Computed values

formula	space group	case	method	remark	result
CuSnAs	R-3m	-	rev-vdW-DF2	-	ΔHf 0.06 eV per atom
SrBi2S4	R3m	ordered R3m structure with 20% unlike-atom pairs	MS0	doubtful: it includes the strain energy of another functional's geometry	configurational energy relative to the ordered R-3m structure containing 40% unlike pairs 205.5 meV atom⁻¹